Computed values

| Formula | Symmetry | experimental value | Theory | Result |
|---|---|---|---|---|
| Ti₃Re₃BeSi₂ | No. 189 | - | DFT (PBE) | theoretical band-gap energy 0.0 eV |
| NaSc₂VSe₄ | No. 10 | - | r2SCAN+rVV10 | E_form -1.6 eV atom⁻¹ |
| TmMn₄Ge₂ | No. 136 | - | r2SCAN meta-GGA | E_form -0.4 eV atom⁻¹ |
| Ba₅PdAlPb | No. 69 | - | r2SCAN meta-GGA | E_form -0.5 eV atom⁻¹ |
| Ca₆La₃Os | No. 11 | - | r2SCAN meta-GGA | magnetization M 0.1 μB/atom |
| Cd₃Co₃Fe₂O₁₂ | No. 230 | - | r2SCAN+U | G 48 GPa; Young's modulus 130 GPa |
| Cs₂NaAl₃F₁₂ | No. 212 | - | r2SCAN0 | theoretical band-gap energy 10.6 eV |
| Sr₂CaMoO₆ | No. 14 | - | DFT (PBE) | magnetization M 0.0 μB/atom |
| SrNi₄PtSi₃ | No. 63 | - | r2SCAN meta-GGA | average volume per atom 15 A^3/atom |
| LaNb₃O₆ | No. 71 | - | r2SCAN meta-GGA | theoretical band-gap energy 0.0 eV |
| SrCa₂MoO₆ | No. 2 | - | r2SCAN meta-GGA | theoretical band-gap energy 2.9 eV |
| CuBr | No. 152 | CuBr (F-43m): band gap 2.94 eV (298 K) | rev-vdW-DF2 | theoretical direct band gap 0.42 eV |
| Rb2NiAs2 | Pnma | - | HSE06 hybrid DFT | theoretical direct band gap 2.04 eV |
| SrAlBO₄ | No. 82 | - | r2SCAN meta-GGA | E_form -3.1 eV atom⁻¹ |
| RbFe₂Te₃ | No. 63 | - | PET-OMat, harmonic, on a structure that the potential relaxed and DFT didn't | lowest Γ-point optical phonon frequency from a machine-learned potential (negative if imaginary) 25 cm-1; highest zone-centre mode wavenumber from an ML force field neglecting LO/TO splitting 262 cm-1; lowest vibrational wavenumber among modes that double the unit cell (machine-learned force field, negative when imaginary) 14 cm-1; most negative phonon frequency (MLIP, 0 if no imaginary modes) 0 cm-1; phonon ω_max (MLIP) 263 cm-1; mean phonon frequency ⟨ω⟩ (MLIP) 111 cm-1 |
| LiAsF₄ | No. 5 | - | HSE06 hybrid DFT | theoretical direct band gap 6.74 eV |
| KFe₃O₆·2H₂O | No. 1 | - | r2SCAN+U | average volume per atom 10 A^3/atom |
| RbNiSnO₄ | No. 12 | - | r2SCAN meta-GGA | crystallographic density Dx 5.10 g/cm³; decomposition energy ΔEd (compound minus competing phases) 41 meV per atom; atomisation energy per atom 4.41 eV atom⁻¹ |
| ThHfN2H2 | I-42d | - | r2SCANh | magnetization M 0.0 μB/atom |
| KBF₄ | No. 160 | - | HSE06 hybrid DFT | theoretical direct band gap 10.52 eV |
| Ba₁₃Pd₂Bi₂ | No. 71 | - | DFT (PBE) | crystallographic density Dx 4.87 g/cm³; decomposition energy ΔEd (compound minus competing phases) 88 meV per atom; atomisation energy per atom 2.53 eV atom⁻¹; D(EF) 0.93 per eV per atom |
| CuCoO(PO4) | C2/c | - | r2SCANh | largest atomic magnetic moment 2.85 μ_B; magnetic polarization J 0.00 T |
| Mg₃V₂O₆ | No. 12 | - | r2SCAN+rVV10 | magnetization M 0.0 μB/atom |
| K₂NaInP₂ | No. 72 | - | HSEsol | magnetization M 0.0 μB/atom |
| Cd₂ThSe₄ | No. 66 | - | r2SCAN+rVV10 | crystallographic density Dx 7.10 g/cm³; atomisation energy per atom 4.03 eV atom⁻¹ |
| Na₃AuSe₂ | No. 167 | - | r2SCAN+rVV10 | crystallographic density Dx 4.65 g/cm³; decomposition energy ΔEd (compound minus competing phases) -31 meV per atom; atomisation energy per atom 3.10 eV atom⁻¹ |
| Ca₂FeP₂ | No. 72 | - | DFT (PBE) | crystallographic density Dx 3.09 g/cm³; decomposition energy ΔEd (compound minus competing phases) 126 meV per atom; atomisation energy per atom 4.02 eV atom⁻¹; D(EF) 0.26 per eV per atom |
| LaB3O6 | C2/c | - | r2SCAN meta-GGA | G 56 GPa; Young's modulus 147 GPa |
| FeOsCl₈ | No. 13 | - | r2SCAN+U+rVV10 | E_form -0.8 eV atom⁻¹ |
| MnOF | Pna21 | - | r2SCAN+U | average volume per atom 11 A^3/atom |
| Li₃TaO₄ | No. 31 | - | HSE06 hybrid DFT | E_form -2.6 eV atom⁻¹ |
| CdV₂O₄ | No. 141 | - | DFT (PBE) | magnetization M 0.0 μB/atom |